{"formula": "Ag segregated at the Σ9 (114)[1-10] symmetric tilt grain boundary in fcc Rh", "case": "1 solute atom per 1.23 nm²", "xc": "r2SCAN", "remark": "not checked against measurements; the host has moments that may be an artifact; the fracture surfaces are metastable", "solute segregation energy at the as-cleaved fracture surface, no redistribution to more stable sites, relative to a substitutional site in bulk Rh (negative means attraction to the surface) [eV]": -0.76}